First-principles data

AM05 predicts that WC-type NbN (space group P-6m2) has a density of states N(E) averaged over approximately EF ± 0.2 eV of 0.119 states/eV per atom and an energy relative to the rock-salt phase of -174.6 meV/atom. optB86b-vdW predicts that a sheet of Ta3SnS8 (remark: doubtful) has a density of states N(E) averaged over approximately EF ± 0.2 eV of 0.456 states/eV per atom. GGA-PBEsol gives SnSi4CGe4 (space group R3m) (under 1 GPa pressure) a density of states N(E) averaged over approximately EF ± 0.2 eV of 0.133 states/eV per atom. GGA-PBE predicts that PtPdCo2 (space group Pmmm) has a density of states N(E) averaged over approximately EF ± 0.2 eV of 1.205 states/eV per atom, a Fermi-surface average of vF of 2.930 10⁵ m/s, a degree of spin polarisation around EF of -70.77 % and a highest spin moment of any atom of 1.911 Bohr magnetons. BLYP gives δ-TiH2 (under 1.5 GPa pressure) a density of states N(E) averaged over approximately EF ± 0.2 eV of 0.619 states/eV per atom and a Fermi-surface average of vF of 1.833 10⁵ m/s. GGA-PBE predicts that Ta2VN3 (space group P-6) (remark: doubtful) has a density of states N(E) averaged over approximately EF ± 0.2 eV of 0.196 states/eV per atom. GGA-PBE predicts that a nanosheet of HfNbS4 (uniaxial ε = +2.4% along the shortest lattice translation) has a density of states N(E) averaged over approximately EF ± 0.2 eV of 0.402 states/eV per atom. SCAN predicts that SrGa2 (space group P6/mmm) (-3% uniaxial strain along [1-100]) has a density of states N(E) averaged over approximately EF ± 0.2 eV of 0.387 states/eV per atom, a Fermi-surface average of vF of 6.215 10⁵ m/s and a uniaxial normal stress (compression negative) of -3.808 GPa. GGA-PBE predicts that PdNiGeSi (space group Pm) has a density of states N(E) averaged over approximately EF ± 0.2 eV of 0.304 states/eV per atom. vdW-DF-C09 gives YNi2Ga2C (space group I4/mmm) a density of states N(E) averaged over approximately EF ± 0.2 eV of 0.464 states/eV per atom. revPBE predicts that Ga6BSi2 (space group P-62m) (remark: doubtful) has a density of states N(E) averaged over approximately EF ± 0.2 eV of 0.353 states/eV per atom. PW91 predicts that breithauptite (NiSb) has a density of states N(E) averaged over approximately EF ± 0.2 eV of 0.500 states/eV per atom and a Fermi-surface average of vF of 6.164 10⁵ m/s.